DFT results

Q: What does PBEsol give for Mg14AgSb [P-6m2] (-1% uniaxial strain along [0001])?
A: The electronic DOS in a window of about ±0.4 eV centered on the Fermi energy is 0.390 states/eV per atom, the ΔE vs. the undeformed cell is 0.552 meV atom⁻¹ and the uniaxial tensile stress (negative in compression) is -0.785 GPa.

Q: What does LDA give for Mo3Mn3IrPt [Pm]?
A: The lattice constant a is 5.337 angstrom, the lattice parameter b is 4.212 angstrom, the unit cell dimension c is 5.356 angstrom, the crystallographic density Dx is 13.28 g/cm³, the average nearest-neighbour interatomic distance is 2.525 angstrom and the conventional-cell β is 119.3 °.